{"formula": "alpha-quartz SiO2", "sg": "P3221", "case": "Cu on Si's site, charge +1, spin 2, about C2 symmetry, nucleus: O with 2 Si at 1.61 to 1.62 Å, 4.01 Å from the atom with the most spin, mean of 2 alike", "xc": "DFT-HSE06", "remark": "a lower, rearranged state exists", "principal ¹⁷O hyperfine value (smallest in size) [MHz]": 1.35, "principal ¹⁷O hyperfine value (middle in size) [MHz]": 1.52, "principal ¹⁷O hyperfine value (largest in size) [MHz]": -3.22, "core-polarization part of the isotropic ¹⁷O hyperfine coupling [MHz]": 1.26}
{"formula": "monoclinic HfO2", "sg": "P21/c", "case": "Si on Hf's site next to a vacancy of O, charge +1, spin 1/2, on the O site with 3 Hf at a mean 2.08 Å, about C1 symmetry, nucleus: O with 4 Hf at 2.16 to 2.29 Å, 5.89 Å from the atom with the most spin", "xc": "DFT-HSE06", "remark": "this charge is never the stable one", "principal ¹⁷O hyperfine value (smallest in size) [MHz]": -18.0, "principal ¹⁷O hyperfine value (middle in size) [MHz]": -18.1, "principal ¹⁷O hyperfine value (largest in size) [MHz]": -22.5, "core-polarization part of the isotropic ¹⁷O hyperfine coupling [MHz]": 0.79}
{"formula": "α-Al2O3", "sg": "R-3c", "case": "Sb on Al's site, charge -3, spin 1/2, about C1 symmetry, nucleus: O with 4 Al at 1.86 to 2.06 Å, 2.92 Å from the atom with the most spin", "xc": "DFT-HSE06", "remark": "this charge is never the stable one", "principal ¹⁷O hyperfine value (smallest in size) [MHz]": -34.3, "principal ¹⁷O hyperfine value (middle in size) [MHz]": -35.1, "principal ¹⁷O hyperfine value (largest in size) [MHz]": -52.8, "core-polarization part of the isotropic ¹⁷O hyperfine coupling [MHz]": 3.77}
{"formula": "monoclinic zirconium(IV) oxide", "sg": "P2₁/c", "case": "interstitial Zr, charge -1, spin 1/2, about C1 symmetry, nucleus: O with 4 Zr at 2.14 to 2.26 Å, 2.15 Å from the atom with the most spin", "xc": "DFT-HSE06", "principal ¹⁷O hyperfine value (smallest in size) [MHz]": -2.72, "principal ¹⁷O hyperfine value (middle in size) [MHz]": -3.68, "principal ¹⁷O hyperfine value (largest in size) [MHz]": -10.2, "core-polarization part of the isotropic ¹⁷O hyperfine coupling [MHz]": 1.07}
{"formula": "rutile (titanium(IV) oxide)", "case": "substitutional Al impurity at the Ti site, charge 0, spin 1/2, about C1 symmetry, nucleus: O with 2 Ti at 1.89 to 1.98 Å and 1 Al at 1.94 Å, 2.69 Å from the atom with the most spin", "xc": "DFT-HSE06", "principal ¹⁷O hyperfine value (smallest in size) [MHz]": -1.34, "principal ¹⁷O hyperfine value (middle in size) [MHz]": -1.58, "principal ¹⁷O hyperfine value (largest in size) [MHz]": -15.4, "core-polarization part of the isotropic ¹⁷O hyperfine coupling [MHz]": 3.74}
{"formula": "InGaZnO₄ (indium gallium zinc oxide)", "sg": "P2/m", "case": "Zn vacancy neighboring a H interstitial, Ga and Zn ordered in rows, charge 0, spin 1/2, about C1 symmetry, nucleus: O with 2 Ga at 1.86 to 2.11 Å and 2 Zn at 2.03 Å, 2.69 Å from the atom with the most spin", "xc": "DFT-HSE06", "remark": "this charge is never the stable one", "principal ¹⁷O hyperfine value (smallest in size) [MHz]": 3.44, "principal ¹⁷O hyperfine value (middle in size) [MHz]": 3.67, "principal ¹⁷O hyperfine value (largest in size) [MHz]": -16.7, "core-polarization part of the isotropic ¹⁷O hyperfine coupling [MHz]": 5.41}